Simulation summary

crystal & space group & method & result \\
\hline
SrLa$_{4}$Zn$_{5}$ & P4/mmm, No. 123 & r2SCAN & bulk resistivity times mean free path along the axis where the product is largest 28.3 ×10⁻¹⁶ Ω m²; current spin polarisation P 0.0 % \\
BaPtP & P-6m2 & r2SCAN & bulk resistivity times mean free path along the axis where the product is largest 124 ×10⁻¹⁶ Ω m² \\
Ag$_{5}$Au$_{5}$Ga$_{2}$ & C2/m, No. 12 & r2SCAN & bulk resistivity times mean free path along the axis where the product is largest 14.4 ×10⁻¹⁶ Ω m² \\
U2ScB6C3 & P6/mmm & r2SCAN & bulk resistivity times mean free path along the axis where the product is largest 27.3 ×10⁻¹⁶ Ω m² \\
Sr$_{2}$Pt$_{4}$Al$_{3}$ & Cmce, No. 64 & r2SCAN & bulk resistivity times mean free path along the axis where the product is largest 24.6 ×10⁻¹⁶ Ω m² \\
Ti$_{2}$Co$_{2}$Sn & R$\bar{3}$m, No. 166 & r2SCAN & bulk resistivity times mean free path along the axis where the product is largest 17.3 ×10⁻¹⁶ Ω m²; current spin polarisation P 3 % \\
AgCu$_{2}$AlSe$_{4}$ & I$\bar{4}$2m, No. 121 & r2SCAN & bulk resistivity times mean free path along the axis where the product is largest 21.6 ×10⁻¹⁶ Ω m² \\
NiAuZn$_{6}$ & C2/m, No. 12 & r2SCAN & bulk resistivity times mean free path along the axis where the product is largest 13.3 ×10⁻¹⁶ Ω m² \\
Mn$_{4}$GaGeC$_{2}$ & P$\bar{6}$m2, No. 187 & r2SCAN & bulk resistivity times mean free path along the axis where the product is largest 40.1 ×10⁻¹⁶ Ω m²; current spin polarisation P 55 % \\
AgTaS$_{2}$ & P6$_{3}$/mmc, No. 194 & r2SCAN & bulk resistivity times mean free path along the axis where the product is largest 107 ×10⁻¹⁶ Ω m² \\
Ta$_{6}$Nb$_{5}$ & C2/m, No. 12 & r2SCAN & bulk resistivity times mean free path along the axis where the product is largest 6.44 ×10⁻¹⁶ Ω m² \\
Fe$_{2}$Ni$_{8}$Rh & C2/m, No. 12 & r2SCAN & bulk resistivity times mean free path along the axis where the product is largest 12.9 ×10⁻¹⁶ Ω m²; current spin polarisation P 72 % \\
Ba$_{3}$InGaGe$_{2}$ & Imm2, No. 44 & r2SCAN & bulk resistivity times mean free path along the axis where the product is largest 394 ×10⁻¹⁶ Ω m² \\
Zr$_{4}$V$_{2}$Zn$_{3}$C$_{3}$ & C2/c, No. 15 & r2SCAN & bulk resistivity times mean free path along the axis where the product is largest 42.1 ×10⁻¹⁶ Ω m² \\
Mg$_{2}$Pd$_{5}$Zn$_{5}$ & C2/m, No. 12 & r2SCAN & bulk resistivity times mean free path along the axis where the product is largest 16.7 ×10⁻¹⁶ Ω m² \\
RuRh$_{3}$ & P4/mmm, No. 123 & r2SCAN & bulk resistivity times mean free path along the axis where the product is largest 4.51 ×10⁻¹⁶ Ω m² \\
BaMg4Pd2 & P42/mnm & r2SCAN & bulk resistivity times mean free path along the axis where the product is largest 21.2 ×10⁻¹⁶ Ω m² \\
BaPd$_{4}$BiAs$_{2}$ & P4/mmm, No. 123 & r2SCAN & bulk resistivity times mean free path along the axis where the product is largest 100 ×10⁻¹⁶ Ω m² \\
BaRh2Si2 & I4/mmm & r2SCAN & bulk resistivity times mean free path along the axis where the product is largest 32.9 ×10⁻¹⁶ Ω m² \\
Sc$_{6}$InP$_{2}$Se$_{3}$ & C2/m, No. 12 & r2SCAN & bulk resistivity times mean free path along the axis where the product is largest 34.6 ×10⁻¹⁶ Ω m² \\
Ca$_{2}$Pt$_{2}$Ag & Immm, No. 71 & r2SCAN & bulk resistivity times mean free path along the axis where the product is largest 27.7 ×10⁻¹⁶ Ω m² \\
LaIrSiP & P4/nmm, No. 129 & r2SCAN & bulk resistivity times mean free path along the axis where the product is largest 23.6 ×10⁻¹⁶ Ω m² \\
Sc4SiTeSe2 & P2/m & r2SCAN & bulk resistivity times mean free path along the axis where the product is largest 33.4 ×10⁻¹⁶ Ω m² \\
LaTaIr2Al & I-4m2 & r2SCAN & bulk resistivity times mean free path along the axis where the product is largest 19.1 ×10⁻¹⁶ Ω m² \\